First-principles data

HSE06 hybrid DFT predicts that C_O-H complex near the a-SiO2/a-InGaZnO4 interface (2.2 Å into the amorphous InGaZnO4 from interface 2) (remark: one site in one model; a metastable level; the passivant doesn't stay bonded at the defect; includes a wider rearrangement of the stack; an unsure charge correction; this method missed its lab check) has a transition level above valence band of amorphous InGaZnO4 (+4/+3) of 1.52 eV.